Computed values

barium selenate (BaSeO4) [Pnma, #62], (210) face, O termination above O and 2 O, from the bulk band edges / hybrid DFT (HSE06) / electron affinity: 2.8 eV
alpha-La2W2O9, F-on-O substitution (F(O)), Wyckoff position 2i (0.23, 0.82, 0.09) / r2SCAN with HSE06 band edges (remark: further charges may be stable) / emission bandwidth at 300 K for hole capture by a center of charge 0: 0.68 eV
Y2Mo4O15 [P21/c, #14], interstitial H (H(i)) / hybrid DFT (HSE06) (remark: further charges may be stable) / (+1/0) level relative to the valence band maximum: 3.51 eV / donor ionization energy (+1/0): 1.29 eV
Bi4Sb2S9(11-1) surface [C2/c, #15], half a plane of Bi2S2 termination above S, from the bulk band edges / hybrid DFT (HSE06) / E_vac − E_VBM: 5.5 eV
Sb3AsTe6 [P21/m], (001) surface, ending in Te over Sb, Te and Sb, from the bulk band edges / hybrid DFT (HSE06) / E_vac − E_VBM: 4.8 eV
beryllium telluride (BeTe) [F-43m, #216] / DFT (r2SCAN) / formation energy: -0.5 eV atom⁻¹
ordered Hf0.5Zr0.5O2 [Pc, #7], La–W defect pair (La(Hf)–W(Hf)), ordered arrangement of the alloy atoms / DFT (r2SCAN) (remark: some electrons of La_Hf–W_Hf(-4) may be the host's own; some electrons of W_Hf(-3) may be the host's own) / Eb (isolated defects minus complex) for La(Hf)′ + W(Hf)′′′ ⇌ (La(Hf)-W(Hf))′′′′: 0.05 eV
In2MoO6 [P42/mnm, #136], Mg-on-In substitution (Mg(In)), growth conditions giving the lowest defect formation energy / r2SCAN with HSE06 band edges (remark: further charges may be stable) / formation energy at the VBM for charge state +1: 2.06 eV / formation energy at the VBM for charge state 0: 1.54 eV / formation energy at the VBM for charge state -1: 2.29 eV
ZnGaAlO4(100) surface [Imma, #74], half a plane of O termination above half a plane of Al, half a plane of O and ZnGaO2, from the bulk band edges / DFT (r2SCAN) / E_vac − E_VBM: 7.7 eV
Mg5CoO6 [C2/m], (111) surface, ending in Mg2O2 over MgCoO2 / r2SCAN+U / energy of filled surface states above the top of the valence band: 0.20 eV / depth of empty surface states below the conduction band minimum: 0.45 eV / mean in-plane tensile surface stress: 1.8 N/m
Na2AuBi(110) surface [Cmcm, #63], half a plane of Na termination above Bi / r2SCAN+rVV10 / γ_surf: 0.4 J/m²
Ni2Si(P2O7)2 [C2/c, #15] / r2SCAN+U / energy above the convex hull: 1 meV atom⁻¹ / mass density: 3.32 g cm⁻³
Sr6CaHf(BO3)6 [R-3], Li on Sr's site / r2SCAN with HSE06 band edges (remark: further charges may be stable) / acceptor ionization energy (0/-1): 1.65 eV / (0/-1) level's depth below the conduction band minimum: 4.81 eV
SrSn3 [R-3m, #166], neutral missing Sn atom (v(Sn)), Sn-rich environment, lattice site 18h, frac. coords 0.16 0.84 0.05 / DFT (r2SCAN) / ΔEf: 0.4 eV
tetragonal perovskite barium titanate(210) surface, half a plane of BaO termination above TiO2, from the bulk band edges / DFT (r2SCAN) / electron affinity: 3.0 eV [measured: BaTiO3 (P4mm): electron affinity = 3.82 eV]
Ni2Sc2O7 [Fd-3m], (110) surface, ending in half a plane of O over half a plane of NiSc, half a plane of O and NiScO3, from the bulk band edges / r2SCAN+U / electron affinity: 5.8 eV